Computed values

With r2SCAN, we obtain for tetragonal SrLaMg [I4mm] an electrons per atom (filled shells, La 5d) of 2.7, a band centre from the Fermi level (filled shells, La 5d) of -0.80 eV, an electrons per atom (filled shells, La 4f) of 0.1 and a band centre from the Fermi level (filled shells, La 4f) of -0.50 eV.